DFT results

According to PBEsol, C substituting for N in willemite-II Si3N4 (I-43d) (1 in 16) (remark: doubtful) has a total spin moment ms of the cell of 0.999 μB.
At the PBEsol level, monoclinic BaMoAs₂O₈ (C2/m) shows a net magnetic moment μ of 0.16 Bohr magnetons per atom.